First-principles data

crystal, case, theory, remark, result
Al/Sc-terminated Al3Sc(111) with one Sc atom 2.6 Å below the surface replaced by N, N displaced from the lattice site after relaxation, rev-vdW-DF2, this method missed its lab check on pure metals, E_form(N_Sc) with respect to NH3(g) − 3/2 H2(g) and solid Sc 2.01 eV; segregation energy E_seg with respect to the same type of site at a depth of 4.9 Å (negative if this site is favoured) -0.22 eV
formation of [Ca(H3SiO4)(H2O)6]⁺ from [Ca(H2O)9]²⁺ and H3SiO4⁻ with release of 3 H2O in aqueous solution, "ligand, in any protonation state: silicate", ωB97M-V/C-PCM//B3LYP-D4 with no outer waters, the same calculation in ωB97M-V/SMD missed its lab check, log10 of the stability constant at 25 °C 12.1